{"compound": "rhombohedral Ag3 Ni2", "space_group": "R-3m", "method": "r²SCAN", "unit-cell edge length a [Å]": 2.760, "c [Å]": 33.39, "ρ_calc [g/cm³]": 9.974, "mean distance to the closest neighbouring atom [Å]": 2.687}
{"compound": "hexagonal B4 Ca1 Y1", "space_group": "P6/mmm", "method": "HSEsol+SOC", "cell volume per atom [Å^3/atom]": 12.0}
{"compound": "tetragonal Al1 As1 Ca1", "space_group": "I4/mmm", "method": "r²SCAN", "E_form [eV per atom]": -0.69}
{"compound": "tetragonal Ge1 La4 P1", "space_group": "P4/mmm", "method": "r²SCAN", "density of states N(E) averaged over approximately E_F ± 0.2 eV [states/eV per atom]": 0.700, "direction-averaged ω_p [eV]": 3.057, "intraband plasma energy for polarisation parallel to the basal plane [eV]": 3.046, "Drude ħω_p (c-axis component) [eV]": 3.080, "direction-averaged ρλ [10⁻¹⁶ Ω m²]": 21.45, "ρλ perpendicular to the c-axis [10⁻¹⁶ Ω m²]": 21.50}
{"compound": "tetragonal Ba1 Ga6", "space_group": "P4/mmm", "method": "GGA-PBEsol", "density of states N(E) averaged over approximately E_F ± 0.2 eV [states/eV per atom]": 0.401}
{"compound": "WRu2Ni", "space_group": "P4/mmm", "system": "-2% uniaxial strain along [001]", "method": "r²SCAN", "computed VBM–CBM gap [eV]": 0.00}
{"compound": "tetragonal Cu1 Fe1 Pd2", "space_group": "P4/mmm", "system": "-0.75% uniaxial strain along [001]", "method": "r²SCAN", "cell volume per atom [Å^3/atom]": 13.5}
{"compound": "W2S3O3", "space_group": "C2/m", "method": "GGA-PBEsol", "cell volume per atom [Å^3/atom]": 20.5}